Q: What does r2SCAN meta-GGA give for zirconium-doped HfO<sub>2</sub>, antipolar orthorhombic phase (Pbca), dopant concentration 25% of cation sites (fully relaxed, single Hf<sub>24</sub>Zr<sub>8</sub>O<sub>64</sub> SQS)?
A: The shortest edge of the pseudocubic cell is 5.016 Å, the middle edge of the pseudocubic cell is 5.071 Å and the longest edge of the pseudocubic cell is 5.239 Å.

Task: estimate the r2SCAN meta-GGA result for yttrium and tantalum co-doped tetragonal-phase ZrO<sub>2</sub> (P42/nmc), at 6.25% and 6.25% of cation sites, respectively (coherent with the (001) plane of the polar phase at 0% biaxial strain, in its own most stable orientation, one SQS supercell (Zr<sub>28</sub>Y<sub>2</sub>Ta<sub>2</sub>O<sub>64</sub>)) (remark: not checked against measurements).
Answer: shortest edge of the pseudocubic cell 5.080 Å, middle edge of the pseudocubic cell 5.108 Å and longest edge of the pseudocubic cell 5.290 Å

Task: estimate the DFT (PBEsol) result for monoclinic (P21/c) HfO2 with La on 6.25% of the cation sites and Ta on 6.25% of the cation sites (clamped to the polar phase's (001) plane at 0% biaxial strain, in its own lowest orientation, one quasi-random Hf28La2Ta2O64 cell) (remark: not checked against measurements).
Answer: shortest edge of the pseudocubic cell 5.057 Å, middle edge of the pseudocubic cell 5.251 Å and longest edge of the pseudocubic cell 5.284 Å

Task: estimate the r2SCAN meta-GGA result for monoclinic (P21/c) Hf0.5Zr0.5O2 with Ce on 6.25% of the cation sites (clamped to the polar phase's (001) plane at -2% biaxial strain, in its own lowest orientation, one quasi-random Hf15Zr15Ce2O64 cell) (remark: not checked against measurements).
Answer: shortest edge of the pseudocubic cell 4.977 Å, middle edge of the pseudocubic cell 5.180 Å and longest edge of the pseudocubic cell 5.414 Å

Task: estimate the DFT (PBEsol) result for tetragonal (P42/nmc) HfO2 with Mg on 3.12% of the cation sites and compensating vacancies on 1.56% of the O sites (clamped to the polar phase's (111) plane at -1% biaxial strain, in its own lowest orientation, one quasi-random Hf31MgO63 cell) (remark: not checked against measurements; the tetragonal cell is distorted, and is tetragonal only on average).
Answer: shortest edge of the pseudocubic cell 5.069 Å, middle edge of the pseudocubic cell 5.069 Å and longest edge of the pseudocubic cell 5.123 Å

Q: What does DFT-LDA give for t-phase ZrO<sub>2</sub> (P42/nmc) with 6.25% Gd (cation-site basis) and 1.56% compensating O vacancies (O-site basis) (coherent with the (111) plane of the polar phase at +1% biaxial strain, in its own most stable orientation, one SQS supercell (Zr<sub>30</sub>Gd<sub>2</sub>O<sub>63</sub>)) (remark: not checked against measurements)?
A: The shortest edge of the pseudocubic cell is 5.066 Å, the middle edge of the pseudocubic cell is 5.080 Å and the longest edge of the pseudocubic cell is 5.148 Å.

Task: estimate the DFT-LDA result for polar orthorhombic (Pca21) Hf0.5Zr0.5O2 with Ca on 3.12% of the cation sites and compensating vacancies on 1.56% of the O sites (clamped to the polar phase's (001) plane at +3% biaxial strain, in its own lowest orientation, one quasi-random Zr16Hf15CaO63 cell) (remark: not checked against measurements).
Answer: shortest edge of the pseudocubic cell 4.901 Å, middle edge of the pseudocubic cell 5.151 Å and longest edge of the pseudocubic cell 5.355 Å

Q: What does r2SCAN+rVV10 give for N-doped monoclinic ZrO<sub>2</sub> (P21/c) with N on 3.12% of anion sites and charge-compensating vacancies on 1.56% of O sites (Zr<sub>32</sub>O<sub>61</sub>N<sub>2</sub> supercell in its lowest-energy orientation, clamped to the +2% biaxially strained (111) plane of the polar phase) (remark: not checked against measurements)?
A: The shortest edge of the pseudocubic cell is 4.985 Å, the middle edge of the pseudocubic cell is 5.144 Å and the longest edge of the pseudocubic cell is 5.340 Å.

Task: estimate the HSE06 hybrid DFT result for Ce-doped tetragonal Hf<sub>0.5</sub>Zr<sub>0.5</sub>O<sub>2</sub> (P42/nmc) with 3.12% of the cation sites substituted (fully relaxed, single Zr<sub>16</sub>Hf<sub>15</sub>CeO<sub>64</sub> SQS) (remark: not checked against measurements).
Answer: shortest edge of the pseudocubic cell 5.077 Å, middle edge of the pseudocubic cell 5.078 Å and longest edge of the pseudocubic cell 5.203 Å

Task: estimate the HSE06 hybrid DFT result for P42/nmc ZrO<sub>2</sub> containing 12.5 cation% Y, 6.25 cation% Ti and compensating vacancies on 3.12% of O sites (fully relaxed, single Zr<sub>26</sub>Y<sub>4</sub>Ti<sub>2</sub>O<sub>62</sub> SQS) (remark: not checked against measurements; the tetragonal cell is distorted, and is tetragonal only on average).
Answer: shortest edge of the pseudocubic cell 5.092 Å, middle edge of the pseudocubic cell 5.118 Å and longest edge of the pseudocubic cell 5.152 Å

Task: estimate the r2SCAN+rVV10 result for Hf<sub>0.5</sub>Zr<sub>0.5</sub>O<sub>2</sub> in the tetragonal P42/nmc structure with La replacing 3.12% of the cations and F replacing 1.56% of the anions (fully relaxed, single Zr<sub>16</sub>Hf<sub>15</sub>LaO<sub>63</sub>F SQS) (remark: not checked against measurements).
Answer: shortest edge of the pseudocubic cell 5.087 Å, middle edge of the pseudocubic cell 5.092 Å and longest edge of the pseudocubic cell 5.209 Å

Q: What does r2SCAN meta-GGA give for Si-doped monoclinic HfO<sub>2</sub> (P21/c) with 6.25% of cation sites doped and uncompensated O vacancies on 3.12% of O sites (fully relaxed, single Hf<sub>30</sub>Si<sub>2</sub>O<sub>62</sub> SQS) (remark: not checked against measurements)?
A: The shortest edge of the pseudocubic cell is 5.108 Å, the middle edge of the pseudocubic cell is 5.129 Å and the longest edge of the pseudocubic cell is 5.322 Å.

Task: estimate the HSE06 hybrid DFT result for monoclinic (P21/c) ZrO2 with Ca on 3.12% of the cation sites, compensating vacancies on 1.56% of the O sites and uncompensated vacancies on 1.56% of the O sites (stress-free, one quasi-random Zr31CaO62 cell) (remark: not checked against measurements).
Answer: shortest edge of the pseudocubic cell 5.158 Å, middle edge of the pseudocubic cell 5.199 Å and longest edge of the pseudocubic cell 5.327 Å

Q: What does DFT (PBEsol) give for antipolar o-ZrO<sub>2</sub> (Pbca) with 12.5% of cation sites occupied by La and 12.5% by Ta (fully relaxed, single Zr<sub>24</sub>La<sub>4</sub>Ta<sub>4</sub>O<sub>64</sub> SQS) (remark: not checked against measurements)?
A: The shortest edge of the pseudocubic cell is 5.087 Å, the middle edge of the pseudocubic cell is 5.133 Å and the longest edge of the pseudocubic cell is 5.279 Å.

Q: What does DFT (PBEsol) give for Ba-doped monoclinic HfO<sub>2</sub> (P21/c) with Ba on 3.12% of cation sites and charge-compensating vacancies on 1.56% of O sites (coherent with the (001) plane of the polar phase at +1% biaxial strain, in its own most stable orientation, one SQS supercell (Hf<sub>31</sub>BaO<sub>63</sub>)) (remark: not checked against measurements)?
A: The shortest edge of the pseudocubic cell is 5.071 Å, the middle edge of the pseudocubic cell is 5.232 Å and the longest edge of the pseudocubic cell is 5.301 Å.

Task: estimate the DFT (PBEsol) result for P42/nmc ZrO<sub>2</sub> containing 12.5 cation% La, 6.25 cation% Ti and compensating vacancies on 3.12% of O sites (fully relaxed, single Zr<sub>26</sub>La<sub>4</sub>Ti<sub>2</sub>O<sub>62</sub> SQS) (remark: not checked against measurements; the tetragonal cell is distorted, and is tetragonal only on average).
Answer: shortest edge of the pseudocubic cell 5.133 Å, middle edge of the pseudocubic cell 5.168 Å and longest edge of the pseudocubic cell 5.177 Å

Q: What does HSE06 hybrid DFT give for Sm-doped monoclinic Hf<sub>0.5</sub>Zr<sub>0.5</sub>O<sub>2</sub> (P21/c) with Sm on 12.5% of cation sites and charge-compensating vacancies on 3.12% of O sites (fully relaxed, single Hf<sub>14</sub>Zr<sub>14</sub>Sm<sub>4</sub>O<sub>62</sub> SQS) (remark: not checked against measurements)?
A: The shortest edge of the pseudocubic cell is 5.195 Å, the middle edge of the pseudocubic cell is 5.229 Å and the longest edge of the pseudocubic cell is 5.348 Å.

Q: What does r2SCAN+rVV10 give for P42/nmc HfO<sub>2</sub> containing 6.25 cation% La, 3.12 cation% Si and compensating vacancies on 1.56% of O sites (fully relaxed, single Hf<sub>29</sub>La<sub>2</sub>SiO<sub>63</sub> SQS) (remark: not checked against measurements; the tetragonal cell is distorted, and is tetragonal only on average)?
A: The shortest edge of the pseudocubic cell is 5.082 Å, the middle edge of the pseudocubic cell is 5.108 Å and the longest edge of the pseudocubic cell is 5.177 Å.

Task: estimate the HSE06 hybrid DFT result for t-phase Hf<sub>0.5</sub>Zr<sub>0.5</sub>O<sub>2</sub> (P42/nmc) with 18.8% Dy (cation-site basis) and 4.69% compensating O vacancies (O-site basis) (fully relaxed, single Hf<sub>13</sub>Zr<sub>13</sub>Dy<sub>6</sub>O<sub>61</sub> SQS) (remark: not checked against measurements; the tetragonal cell is distorted, and is tetragonal only on average; nearer to cubic than to tetragonal).
Answer: shortest edge of the pseudocubic cell 5.138 Å, middle edge of the pseudocubic cell 5.147 Å and longest edge of the pseudocubic cell 5.148 Å

Q: What does r2SCAN+rVV10 give for monoclinic (P21/c) HfO2 with Gd on 6.25% of the cation sites and compensating vacancies on 1.56% of the O sites (clamped to the polar phase's (111) plane at -1% biaxial strain, in its own lowest orientation, one quasi-random Hf30Gd2O63 cell) (remark: not checked against measurements; the monoclinic phase is strongly distorted)?
A: The shortest edge of the pseudocubic cell is 5.074 Å, the middle edge of the pseudocubic cell is 5.157 Å and the longest edge of the pseudocubic cell is 5.339 Å.

Task: estimate the r2SCAN meta-GGA result for t-phase Hf<sub>0.25</sub>Zr<sub>0.75</sub>O<sub>2</sub> (P42/nmc) with 3.12% Ca (cation-site basis) and 1.56% compensating O vacancies (O-site basis) (fully relaxed, single Zr<sub>24</sub>Hf<sub>7</sub>CaO<sub>63</sub> SQS) (remark: not checked against measurements).
Answer: shortest edge of the pseudocubic cell 5.095 Å, middle edge of the pseudocubic cell 5.096 Å and longest edge of the pseudocubic cell 5.209 Å

Task: estimate the HSE06 hybrid DFT result for t-phase Hf<sub>0.75</sub>Zr<sub>0.25</sub>O<sub>2</sub> (P42/nmc) with 3.12% Sr (cation-site basis) and 1.56% compensating O vacancies (O-site basis) (fully relaxed, single Hf<sub>23</sub>Zr<sub>8</sub>SrO<sub>63</sub> SQS) (remark: not checked against measurements; the tetragonal cell is distorted, and is tetragonal only on average).
Answer: shortest edge of the pseudocubic cell 5.104 Å, middle edge of the pseudocubic cell 5.112 Å and longest edge of the pseudocubic cell 5.143 Å

Task: estimate the HSE06 hybrid DFT result for Hf<sub>0.5</sub>Zr<sub>0.5</sub>O<sub>2</sub> in the monoclinic P21/c phase with cation-site fractions of 3.12% Y and 3.12% Gd and a compensating O-site vacancy fraction of 1.56% (fully relaxed, single Hf<sub>15</sub>Zr<sub>15</sub>YGdO<sub>63</sub> SQS) (remark: not checked against measurements).
Answer: shortest edge of the pseudocubic cell 5.173 Å, middle edge of the pseudocubic cell 5.197 Å and longest edge of the pseudocubic cell 5.336 Å

Q: What does r2SCAN+rVV10 give for La-doped monoclinic Hf<sub>0.5</sub>Zr<sub>0.5</sub>O<sub>2</sub> (P21/c) with La on 12.5% of cation sites and charge-compensating vacancies on 3.12% of O sites (coherent with the (001) plane of the polar phase at +2% biaxial strain, in its own most stable orientation, one SQS supercell (Hf<sub>14</sub>Zr<sub>14</sub>La<sub>4</sub>O<sub>62</sub>)) (remark: not checked against measurements)?
A: The shortest edge of the pseudocubic cell is 5.200 Å, the middle edge of the pseudocubic cell is 5.214 Å and the longest edge of the pseudocubic cell is 5.393 Å.

Q: What does HSE06 hybrid DFT give for indium and tantalum co-doped tetragonal-phase Hf<sub>0.5</sub>Zr<sub>0.5</sub>O<sub>2</sub> (P42/nmc), at 6.25% and 6.25% of cation sites, respectively (fully relaxed, single Hf<sub>14</sub>Zr<sub>14</sub>In<sub>2</sub>Ta<sub>2</sub>O<sub>64</sub> SQS) (remark: not checked against measurements)?
A: The shortest edge of the pseudocubic cell is 5.068 Å, the middle edge of the pseudocubic cell is 5.074 Å and the longest edge of the pseudocubic cell is 5.216 Å.

Task: estimate the DFT (PBEsol) result for Ga-doped monoclinic ZrO<sub>2</sub> (P21/c) with Ga on 6.25% of cation sites and charge-compensating vacancies on 1.56% of O sites (coherent with the (001) plane of the polar phase at -2% biaxial strain, in its own most stable orientation, one SQS supercell (Zr<sub>30</sub>Ga<sub>2</sub>O<sub>63</sub>)) (remark: not checked against measurements).
Answer: shortest edge of the pseudocubic cell 4.940 Å, middle edge of the pseudocubic cell 5.142 Å and longest edge of the pseudocubic cell 5.370 Å

Q: What does r2SCAN+rVV10 give for Sr-doped polar orthorhombic HfO<sub>2</sub> (Pca2₁) with Sr on 3.12% of cation sites and charge-compensating vacancies on 1.56% of O sites (coherent with the (111) plane of the polar phase at -1% biaxial strain, in its own most stable orientation, one SQS supercell (Hf<sub>31</sub>SrO<sub>63</sub>)) (remark: not checked against measurements)?
A: The shortest edge of the pseudocubic cell is 5.005 Å, the middle edge of the pseudocubic cell is 5.049 Å and the longest edge of the pseudocubic cell is 5.221 Å.

Task: estimate the r2SCAN+rVV10 result for Al-doped polar orthorhombic Hf<sub>0.5</sub>Zr<sub>0.5</sub>O<sub>2</sub> (Pca2₁) with Al on 6.25% of cation sites and charge-compensating vacancies on 1.56% of O sites (coherent with the (111) plane of the polar phase at +3% biaxial strain, in its own most stable orientation, one SQS supercell (Hf<sub>15</sub>Zr<sub>15</sub>Al<sub>2</sub>O<sub>63</sub>)) (remark: not checked against measurements; the best-oriented polar phase is strongly distorted).
Answer: shortest edge of the pseudocubic cell 5.080 Å, middle edge of the pseudocubic cell 5.124 Å and longest edge of the pseudocubic cell 5.245 Å

Q: What does r2SCAN+rVV10 give for tetragonal (P42/nmc) ZrO2 with Ge on 6.25% of the cation sites (clamped to the polar phase's (111) plane at +3% biaxial strain, in its own lowest orientation, one quasi-random Zr30Ge2O64 cell) (remark: not checked against measurements; the tetragonal cell is distorted, and is tetragonal only on average)?
A: The shortest edge of the pseudocubic cell is 5.106 Å, the middle edge of the pseudocubic cell is 5.144 Å and the longest edge of the pseudocubic cell is 5.273 Å.

Task: estimate the r2SCAN+rVV10 result for antipolar o-Hf<sub>0.5</sub>Zr<sub>0.5</sub>O<sub>2</sub> (Pbca) with 6.25% Ga cation substitution compensated by 1.56% vacancies on the O sublattice (coherent with the (111) plane of the polar phase at -2% biaxial strain, in its own most stable orientation, one SQS supercell (Hf<sub>15</sub>Zr<sub>15</sub>Ga<sub>2</sub>O<sub>63</sub>)) (remark: not checked against measurements).
Answer: shortest edge of the pseudocubic cell 4.965 Å, middle edge of the pseudocubic cell 5.030 Å and longest edge of the pseudocubic cell 5.188 Å

Q: What does r2SCAN meta-GGA give for t-phase ZrO<sub>2</sub> (P42/nmc) with 9.38% Sr (cation-site basis) and 4.69% compensating O vacancies (O-site basis) (fully relaxed, single Zr<sub>29</sub>Sr<sub>3</sub>O<sub>61</sub> SQS) (remark: not checked against measurements; the tetragonal cell is distorted, and is tetragonal only on average; nearer to cubic than to tetragonal)?
A: The shortest edge of the pseudocubic cell is 5.153 Å, the middle edge of the pseudocubic cell is 5.169 Å and the longest edge of the pseudocubic cell is 5.179 Å.

Q: What does r2SCAN meta-GGA give for the monoclinic P21/c phase of Hf<sub>0.5</sub>Zr<sub>0.5</sub>O<sub>2</sub> with 3.12 cat.% Mg, a compensating O-vacancy site fraction of 1.56% and an uncompensated one of 3.12% (fully relaxed, single Zr<sub>16</sub>Hf<sub>15</sub>MgO<sub>61</sub> SQS) (remark: not checked against measurements)?
A: The shortest edge of the pseudocubic cell is 5.129 Å, the middle edge of the pseudocubic cell is 5.187 Å and the longest edge of the pseudocubic cell is 5.306 Å.